First-principles data

Q: What does GAM give for monoclinic ordered Hf₀.₅Ti₀.₅Ge (space group #10)?
A: The density of states within about 0.2 eV of the Fermi level is 0.495 states/eV per atom, the mean Fermi velocity is 3.854 10⁵ m/s, the Drude plasma energy (mean over directions) is 4.303 eV and the resistivity times mean free path, ρλ (mean over directions) is 14.42 10⁻¹⁶ Ω m².